Si(111), with one H on each top Si atom, band of the rock of CH3 bonded to C (mixed with the C-C stretch of CH3 bonded to C; rock of CH3 bonded to N; the lower in wavenumber of 2 such; 3 modes per cell) at the reacting site after the step Si-H* + Hf(NEtMe)4 → Si-Hf(NEtMe)3* + HNEtMe, 1.2 nm² cell by r2SCAN+rVV10 (remark: the product may have lower forms) -> min. harmonic freq. in the band 893 1/cm, harmonic vibrational frequency of the band's highest mode 904 1/cm